ωB97X-D3(BJ) run on gaseous CuHCl⁺, singlet, rearranged, cation of: chlorohydridocopper finished: d(Cu–H) = 2.807 Å, d(Cu–Cl) = 2.251 Å, θ(Cl–Cu–H) = 27 deg
ωB97X-D3(BJ) run on gaseous CuHF⁺, singlet, rearranged, cation of: fluorohydridocopper finished: d(Cu–H) = 2.827 Å, d(Cu–F) = 2.062 Å, θ(F–Cu–H) = 13 deg